Relaxed structures from a DFT study of HCOO adsorbed on Ir(211) precovered with 1.6 (EtCp) per nm²

They can include metastable forms and reference structures, such as a clean host or a free molecule. Learned potentials proposed many of the starting structures, and made any amorphous part.

A slab (C22H28Ir120O2), relaxed in rev-vdW-DF2 with the first 60 atoms held:
172
Lattice="13.643 0 0 -2.7286 13.3674 0 0 0 27.5" pbc="T T F"
Ir 6.822 0 6
Ir -0.273 1.337 6
Ir 6.276 2.674 6
Ir -0.819 4.01 6
Ir 5.73 5.347 6
Ir -1.364 6.684 6
Ir 5.184 8.02 6
Ir -1.91 9.357 6
Ir 4.639 10.694 6
Ir -2.456 12.031 6
Ir 2.183 0.446 6.788
Ir 8.732 1.782 6.788
Ir 1.637 3.119 6.788
Ir 8.186 4.456 6.788
Ir 1.091 5.792 6.788
Ir 7.64 7.129 6.788
Ir 0.546 8.466 6.788
Ir 7.094 9.803 6.788
Ir 0 11.139 6.788
Ir 6.549 12.476 6.788
Ir 11.187 0.891 7.575
Ir 4.093 2.228 7.575
Ir 10.642 3.565 7.575
Ir 3.547 4.901 7.575
Ir 10.096 6.238 7.575
Ir 3.002 7.575 7.575
Ir 9.55 8.912 7.575
Ir 2.456 10.248 7.575
Ir 9.004 11.585 7.575
Ir 1.91 12.922 7.575
Ir 0 0 8.363
Ir 6.549 1.337 8.363
Ir -0.546 2.674 8.363
Ir 6.003 4.01 8.363
Ir -1.091 5.347 8.363
Ir 5.457 6.684 8.363
Ir -1.637 8.02 8.363
Ir 4.912 9.357 8.363
Ir -2.183 10.694 8.363
Ir 4.366 12.031 8.363
Ir 9.004 0.446 9.151
Ir 1.91 1.782 9.151
Ir 8.459 3.119 9.151
Ir 1.364 4.456 9.151
Ir 7.913 5.792 9.151
Ir 0.819 7.129 9.151
Ir 7.367 8.466 9.151
Ir 0.273 9.803 9.151
Ir 6.822 11.139 9.151
Ir -0.273 12.476 9.151
Ir 4.366 0.891 9.938
Ir 10.914 2.228 9.938
Ir 3.82 3.565 9.938
Ir 10.369 4.901 9.938
Ir 3.274 6.238 9.938
Ir 9.823 7.575 9.938
Ir 2.729 8.912 9.938
Ir 9.277 10.248 9.938
Ir 2.183 11.585 9.938
Ir 8.732 12.922 9.938
Ir 6.792 0.003 10.711
Ir 13.341 1.336 10.719
Ir 6.251 2.667 10.717
Ir 12.801 4.007 10.72
Ir 5.703 5.348 10.73
Ir 12.257 6.674 10.723
Ir 5.164 8.012 10.722
Ir 11.706 9.353 10.723
Ir 4.614 10.684 10.726
Ir 11.159 12.021 10.718
Ir 8.701 1.775 11.449
Ir 8.16 4.458 11.45
Ir -0.018 11.13 11.445
Ir 2.149 0.444 11.456
Ir 1.607 3.127 11.479
Ir 1.071 5.781 11.479
Ir 7.618 7.137 11.476
Ir 0.531 8.454 11.452
Ir 7.072 9.786 11.481
Ir 6.518 12.462 11.461
Ir 11.187 0.881 12.296
Ir 4.1 2.245 12.274
Ir 10.651 3.546 12.284
Ir 3.549 4.909 12.286
Ir 10.105 6.251 12.277
Ir 3.012 7.577 12.329
Ir 9.549 8.916 12.28
Ir 2.465 10.245 12.297
Ir 9.01 11.585 12.312
Ir 1.914 12.902 12.277
Ir -0.545 2.674 13.119
Ir 6.005 4.006 13.124
Ir -1.093 5.352 13.141
Ir 5.464 6.683 13.139
Ir -1.638 8.024 13.128
Ir 4.915 9.351 13.108
Ir -2.176 10.695 13.133
Ir 4.359 12.048 13.1
Ir -2.725 13.359 13.118
Ir 6.548 1.338 13.154
Ir 0.217 9.8 13.746
Ir 8.97 0.451 13.772
Ir 1.884 1.743 13.756
Ir 8.432 3.109 13.773
Ir 7.889 5.752 13.755
Ir 0.782 7.148 13.762
Ir 6.783 11.159 13.774
Ir -0.299 12.474 13.768
Ir 1.309 4.436 13.896
Ir 7.313 8.46 13.916
Ir 4.266 0.867 14.488
Ir 10.843 2.243 14.543
Ir 10.273 4.864 14.493
Ir 9.215 10.245 14.548
Ir 8.665 12.922 14.535
Ir 3.739 3.501 14.555
Ir 3.186 6.224 14.568
Ir 9.746 7.508 14.555
Ir 2.665 8.93 14.589
Ir 2.088 11.611 14.603
H 5.669 11.091 15.843
C 1.483 4.442 16.074
C 7.536 8.534 16.097
H 6.613 3.953 16.195
H -1.002 7.642 16.215
H 7.631 0.026 16.447
C 2.573 3.454 16.367
C 2.114 5.768 16.376
C 8.579 7.495 16.372
C 8.24 9.831 16.396
H 0.478 4.241 16.466
H 6.53 8.375 16.509
C 1.883 9.393 16.544
C 1.426 10.813 16.541
O 11.196 2.056 16.595
C 3.332 9.422 16.612
C 9.635 9.573 16.637
O 8.88 13.183 16.593
H 2.348 2.44 16.705
C 3.809 4.133 16.68
C 3.516 5.586 16.657
H 8.313 6.49 16.704
H 1.519 6.603 16.74
C 9.852 8.108 16.672
C 3.75 10.811 16.682
C 2.589 11.65 16.723
H 7.73 10.709 16.788
H 0.414 11.105 16.817
C 5.144 11.267 16.831
H 1.26 8.605 16.961
H 3.966 8.615 16.983
C 11.483 0.953 17.146
H 10.312 10.279 17.121
H 2.592 12.674 17.091
C 6.304 4.151 17.233
H 4.14 6.3 17.198
C -1.305 7.927 17.236
C 5.317 12.728 17.223
H -1.215 9.023 17.313
H 6.382 12.969 17.327
H 4.952 2.462 17.352
H 6.304 5.244 17.378
H 10.845 6.368 17.399
C 4.925 3.553 17.51
C 10.914 7.462 17.522
H 5.661 10.59 17.535
H 7.061 3.721 17.907
H -0.604 7.477 17.957
H 11.644 0.981 18.239
H 4.817 12.952 18.178
H 4.663 3.713 18.576
H 10.664 7.679 18.581

A slab (C22H28Ir120O2), relaxed in rev-vdW-DF2 with the first 60 atoms held:
172
Lattice="13.643 0 0 -2.7286 13.3674 0 0 0 27.5" pbc="T T F"
Ir 6.822 0 6
Ir -0.273 1.337 6
Ir 6.276 2.674 6
Ir -0.819 4.01 6
Ir 5.73 5.347 6
Ir -1.364 6.684 6
Ir 5.184 8.02 6
Ir -1.91 9.357 6
Ir 4.639 10.694 6
Ir -2.456 12.031 6
Ir 2.183 0.446 6.788
Ir 8.732 1.782 6.788
Ir 1.637 3.119 6.788
Ir 8.186 4.456 6.788
Ir 1.091 5.792 6.788
Ir 7.64 7.129 6.788
Ir 0.546 8.466 6.788
Ir 7.094 9.803 6.788
Ir 0 11.139 6.788
Ir 6.549 12.476 6.788
Ir 11.187 0.891 7.575
Ir 4.093 2.228 7.575
Ir 10.642 3.565 7.575
Ir 3.547 4.901 7.575
Ir 10.096 6.238 7.575
Ir 3.002 7.575 7.575
Ir 9.55 8.912 7.575
Ir 2.456 10.248 7.575
Ir 9.004 11.585 7.575
Ir 1.91 12.922 7.575
Ir 0 0 8.363
Ir 6.549 1.337 8.363
Ir -0.546 2.674 8.363
Ir 6.003 4.01 8.363
Ir -1.091 5.347 8.363
Ir 5.457 6.684 8.363
Ir -1.637 8.02 8.363
Ir 4.912 9.357 8.363
Ir -2.183 10.694 8.363
Ir 4.366 12.031 8.363
Ir 9.004 0.446 9.151
Ir 1.91 1.782 9.151
Ir 8.459 3.119 9.151
Ir 1.364 4.456 9.151
Ir 7.913 5.792 9.151
Ir 0.819 7.129 9.151
Ir 7.367 8.466 9.151
Ir 0.273 9.803 9.151
Ir 6.822 11.139 9.151
Ir -0.273 12.476 9.151
Ir 4.366 0.891 9.938
Ir 10.914 2.228 9.938
Ir 3.82 3.565 9.938
Ir 10.369 4.901 9.938
Ir 3.274 6.238 9.938
Ir 9.823 7.575 9.938
Ir 2.729 8.912 9.938
Ir 9.277 10.248 9.938
Ir 2.183 11.585 9.938
Ir 8.732 12.922 9.938
Ir 13.348 1.333 10.719
Ir 6.25 2.675 10.731
Ir 12.801 4.002 10.724
Ir 5.71 5.338 10.723
Ir 12.252 6.678 10.723
Ir 5.159 8.007 10.727
Ir 11.706 9.352 10.717
Ir 4.609 10.697 10.71
Ir 11.158 12.029 10.721
Ir 4.068 13.363 10.717
Ir 0.527 8.456 11.445
Ir 6.518 12.473 11.448
Ir 2.154 0.453 11.481
Ir 8.707 1.785 11.452
Ir 1.616 3.106 11.483
Ir 8.167 4.463 11.477
Ir 1.078 5.781 11.453
Ir 7.617 7.109 11.484
Ir 7.063 9.787 11.458
Ir -0.032 11.139 11.453
Ir 11.186 0.898 12.298
Ir 4.095 2.236 12.287
Ir 10.653 3.559 12.312
Ir 3.559 4.902 12.33
Ir 10.096 6.23 12.277
Ir 3.011 7.572 12.299
Ir 9.558 8.9 12.271
Ir 2.459 10.23 12.277
Ir 9.003 11.604 12.282
Ir 1.917 12.94 12.274
Ir -0.001 0.001 13.122
Ir 6.552 1.334 13.128
Ir -0.539 2.678 13.126
Ir 6.017 4.011 13.144
Ir -1.083 5.352 13.131
Ir 5.462 6.671 13.111
Ir -1.634 8.023 13.127
Ir 4.902 9.372 13.095
Ir 11.453 10.684 13.135
Ir 4.36 12.034 13.152
Ir 0.761 7.126 13.747
Ir 8.963 0.425 13.766
Ir 8.434 3.09 13.761
Ir 1.332 4.478 13.765
Ir 7.324 8.486 13.774
Ir 0.241 9.801 13.766
Ir 6.792 11.134 13.769
Ir -0.304 12.437 13.756
Ir 1.858 1.761 13.904
Ir 7.866 5.784 13.948
Ir 10.837 2.189 14.537
Ir 10.318 4.872 14.534
Ir 9.754 7.609 14.544
Ir 9.176 10.245 14.488
Ir 2.08 11.56 14.486
Ir 8.663 12.877 14.539
Ir 4.29 0.827 14.555
Ir 3.737 3.552 14.568
Ir 3.204 6.256 14.594
Ir 2.633 8.94 14.6
H 6.213 8.356 15.829
C 2.047 1.771 16.082
C 8.196 5.828 16.147
H 7.189 1.231 16.177
C 3.139 0.785 16.373
C 2.676 3.099 16.38
C 9.313 4.856 16.411
C 8.82 7.169 16.415
H 1.044 1.568 16.481
C 2.406 6.733 16.546
C 1.977 8.162 16.541
H 5.491 10.67 16.47
O 10.858 1.952 16.614
H 7.209 5.612 16.581
C 10.559 5.569 16.619
C 3.855 6.731 16.627
C 10.236 7.011 16.608
O 8.636 13.1 16.619
C 4.376 1.468 16.678
C 4.08 2.92 16.654
H 2.08 3.933 16.749
C 4.303 8.112 16.689
C 3.159 8.975 16.717
H 0.186 13.141 16.718
H 9.13 3.846 16.785
H 8.255 8.012 16.807
H 0.973 8.472 16.825
C 5.708 8.537 16.826
H -0.981 5.64 16.93
H 11.974 4.014 17.042
H 4.472 5.914 17.002
H 1.759 5.955 16.951
H 10.886 7.753 17.075
H 3.183 10.002 17.079
C 11.085 0.835 17.175
C 6.881 1.473 17.206
H 4.707 3.635 17.191
C 5.927 9.992 17.223
H 6.892 2.571 17.304
C 11.799 5.065 17.309
H 7.001 10.224 17.278
H 2.784 13.168 17.369
C 5.497 0.895 17.506
H 6.218 7.841 17.517
H 7.632 1.065 17.9
H 5.474 10.217 18.201
H 11.041 0.829 18.279
H 5.246 1.079 18.571
C 11.697 5.205 18.836
H 11.538 6.252 19.137
H 10.857 4.611 19.226
H 12.619 4.851 19.321

A slab (C22H28Ir120O2), relaxed in rev-vdW-DF2 with the first 60 atoms held:
172
Lattice="13.643 0 0 -2.7286 13.3674 0 0 0 27.5" pbc="T T F"
Ir 6.822 0 6
Ir -0.273 1.337 6
Ir 6.276 2.674 6
Ir -0.819 4.01 6
Ir 5.73 5.347 6
Ir -1.364 6.684 6
Ir 5.184 8.02 6
Ir -1.91 9.357 6
Ir 4.639 10.694 6
Ir -2.456 12.031 6
Ir 2.183 0.446 6.788
Ir 8.732 1.782 6.788
Ir 1.637 3.119 6.788
Ir 8.186 4.456 6.788
Ir 1.091 5.792 6.788
Ir 7.64 7.129 6.788
Ir 0.546 8.466 6.788
Ir 7.094 9.803 6.788
Ir 0 11.139 6.788
Ir 6.549 12.476 6.788
Ir 11.187 0.891 7.575
Ir 4.093 2.228 7.575
Ir 10.642 3.565 7.575
Ir 3.547 4.901 7.575
Ir 10.096 6.238 7.575
Ir 3.002 7.575 7.575
Ir 9.55 8.912 7.575
Ir 2.456 10.248 7.575
Ir 9.004 11.585 7.575
Ir 1.91 12.922 7.575
Ir 0 0 8.363
Ir 6.549 1.337 8.363
Ir -0.546 2.674 8.363
Ir 6.003 4.01 8.363
Ir -1.091 5.347 8.363
Ir 5.457 6.684 8.363
Ir -1.637 8.02 8.363
Ir 4.912 9.357 8.363
Ir -2.183 10.694 8.363
Ir 4.366 12.031 8.363
Ir 9.004 0.446 9.151
Ir 1.91 1.782 9.151
Ir 8.459 3.119 9.151
Ir 1.364 4.456 9.151
Ir 7.913 5.792 9.151
Ir 0.819 7.129 9.151
Ir 7.367 8.466 9.151
Ir 0.273 9.803 9.151
Ir 6.822 11.139 9.151
Ir -0.273 12.476 9.151
Ir 4.366 0.891 9.938
Ir 10.914 2.228 9.938
Ir 3.82 3.565 9.938
Ir 10.369 4.901 9.938
Ir 3.274 6.238 9.938
Ir 9.823 7.575 9.938
Ir 2.729 8.912 9.938
Ir 9.277 10.248 9.938
Ir 2.183 11.585 9.938
Ir 8.732 12.922 9.938
Ir 13.342 1.336 10.726
Ir 6.256 2.664 10.719
Ir 12.804 4.008 10.722
Ir 5.702 5.348 10.722
Ir 12.255 6.676 10.727
Ir 5.157 8.014 10.728
Ir 11.71 9.353 10.718
Ir 4.613 10.69 10.731
Ir 11.159 12.021 10.722
Ir 4.075 13.364 10.718
Ir 2.157 0.44 11.447
Ir 8.165 4.444 11.449
Ir 7.615 7.126 11.447
Ir 8.706 1.764 11.474
Ir 1.614 3.128 11.467
Ir 1.067 5.787 11.482
Ir 0.521 8.463 11.487
Ir 7.068 9.804 11.453
Ir -0.025 11.118 11.475
Ir 6.529 12.481 11.474
Ir 11.188 0.883 12.285
Ir 4.102 2.245 12.264
Ir 10.655 3.552 12.277
Ir 3.545 4.911 12.282
Ir 10.098 6.26 12.287
Ir 3.011 7.577 12.329
Ir 9.545 8.918 12.302
Ir 2.458 10.24 12.282
Ir 9.009 11.585 12.321
Ir 1.925 12.911 12.262
Ir 13.638 0.001 13.123
Ir 6.544 1.335 13.137
Ir 13.095 2.667 13.125
Ir 6.004 4.023 13.12
Ir 12.545 5.335 13.141
Ir 5.458 6.684 13.149
Ir 12.001 8.029 13.124
Ir 4.912 9.348 13.147
Ir 11.457 10.696 13.119
Ir 4.377 12.027 13.126
Ir 1.882 1.744 13.745
Ir -0.314 12.499 13.749
Ir 8.416 3.145 13.753
Ir 7.885 5.787 13.768
Ir 0.771 7.123 13.76
Ir 7.325 8.445 13.768
Ir 6.791 11.106 13.76
Ir 8.947 0.435 13.897
Ir 1.305 4.413 13.899
Ir 0.209 9.822 13.919
Ir 4.277 0.875 14.474
Ir 3.76 3.495 14.54
Ir 10.264 4.894 14.494
Ir 9.755 7.531 14.543
Ir 9.196 10.214 14.544
Ir 2.108 11.632 14.534
Ir 10.814 2.255 14.561
Ir 3.174 6.204 14.577
Ir 2.63 8.903 14.573
Ir 8.655 12.894 14.562
C 9.133 0.462 16.078
C 1.523 4.33 16.073
C 0.388 9.993 16.118
H 0.636 0.095 16.202
H 6.676 3.822 16.162
C 9.72 1.811 16.369
C 2.636 3.369 16.362
C 2.126 5.663 16.377
C 1.49 9.007 16.386
H -1.679 10.498 16.416
C 1.063 11.319 16.366
C 7.523 12.875 16.384
H 8.132 0.237 16.468
H 0.524 4.11 16.47
H -1.34 8.77 16.498
O 9.677 7.738 16.62
C 2.735 9.681 16.647
O 9.151 9.953 16.615
C 2.468 11.129 16.635
C 11.462 0.235 16.693
C 11.124 1.676 16.658
H 2.443 2.348 16.697
H 9.104 2.645 16.705
C 3.858 4.077 16.672
C 3.532 5.522 16.656
H 7.336 11.861 16.744
H 0.489 12.184 16.706
H 1.498 6.447 16.785
H 1.227 8.043 16.812
C -0.954 9.759 16.796
H 3.118 11.856 17.124
C 0.315 0.349 17.225
H 11.719 2.422 17.188
C 6.365 4.095 17.183
H 6.372 5.195 17.24
H 4.137 6.256 17.193
C 9.366 8.832 17.175
H 3.592 9.246 17.165
H 0.279 1.448 17.297
H 5.003 2.418 17.368
H 9.924 11.995 17.443
C 4.986 3.515 17.495
C 9.87 13.089 17.537
H 7.115 3.716 17.894
H -1.65 13.358 17.934
H 9.279 8.815 18.277
C -0.854 9.854 18.326
H 4.74 3.707 18.56
H -0.503 10.848 18.645
H 9.608 13.303 18.593
H -0.156 9.106 18.732
H -1.836 9.682 18.792
